Computed values

1. BaSiO3 (Pnma): r2SCAN net moment 0.00 μB per atom
2. L12 NbRh$_{3}$: r2SCAN net moment 0.00 μB per atom
3. tetragonal Li$_{2}$Sr$_{3}$Sc$_{2}$O$_{5}$Te$_{2}$ (I4/mmm): r2SCAN net moment 0.00 μB per atom
4. orthorhombic SrNiO$_{2}$ (P2$_{1}$2$_{1}$2$_{1}$): r2SCAN net moment 0.00 μB per atom
5. tetragonal Ir$_{3}$Pt$_{5}$P$_{3}$ (I4$_{1}$md): PBEsol net moment 0.00 μB per atom
6. hexagonal Li$_{2}$CaOS (P6$_{3}$/mmc): r2SCAN+rVV10 net moment 0.00 μB per atom
7. Sr12Ge3SiO8 (P42/nmc): r2SCAN net moment 0.00 μB per atom
8. trigonal CsNb$_{18}$C$_{9}$O$_{6}$ (P$\bar{3}$1m): r2SCAN net moment 0.00 μB per atom
9. monoclinic HgGa$_{2}$SnAsP$_{3}$ (Cm): r2SCAN+rVV10 net moment 0.00 μB per atom
10. cubic Ce$_{3}$Ni$_{3}$Sb$_{4}$ (I$\bar{4}$3d): r2SCAN+rVV10 net moment 0.00 μB per atom
11. monoclinic NaCaMnV$_{2}$(PO$_{4}$)$_{3}$ (C2/c): r2SCAN+U net moment 0.00 μB per atom
12. cubic potassium metaphosphate (KPO$_{3}$) (P2$_{1}$3): r2SCAN net moment 0.00 μB per atom
13. AgVMoO8Te (P2_1/c, monoclinic): r2SCAN net moment 0.00 μB per atom
14. Mg3In4N6 (P-3m1): r2SCAN net moment 0.00 μB per atom
15. Nd6GeV5O24 (Imm2): r2SCAN (remark: 4f moments left out; the magnetic order is undecided) net moment 0.03 μB per atom
16. rhombohedral RbLuO$_{2}$ (R$\bar{3}$m): r2SCAN+rVV10 net moment 0.00 μB per atom
17. W3P (I-42m): r2SCAN net moment 0.00 μB per atom
18. hexagonal La$_{3}$SbS$_{6}$ (P6$_{3}$): r2SCAN net moment 0.00 μB per atom
19. orthorhombic NiCd (Cmcm): r2SCAN net moment 0.00 μB per atom
20. monoclinic Li$_{6}$YN$_{3}$ (C2/m): HSE06 net moment 0.00 μB per atom
21. Ti10O13 (C2/m): r2SCAN+U net moment 0.00 μB per atom
22. Mn5Fe5Si6 (Amm2): r2SCAN net moment 1.52 μB per atom
23. Na5Nb8O16 (P-3m1): r2SCAN net moment 0.00 μB per atom
24. orthorhombic CsNdMgTe$_{3}$ (Cmcm): vdW-DF-cx (remark: 4f moments left out) net moment 0.00 μB per atom